According to WC, WTiIr2O8 (Cmm2) has a calculated E_g (direct) of 0.656 eV.
At the r²SCAN level, MgAuP (P6₃/mmc) (under 12 GPa) shows a mean atomic volume of 16.1 A^3/atom.
At the vdW-DF-cx level, Nb2Ti3Cu4 (P-3m1) shows a mean atomic volume of 14.8 A^3/atom.
At the LDA level, PtNiAl2 (Fm-3m) shows a mean atomic volume of 12.8 A^3/atom.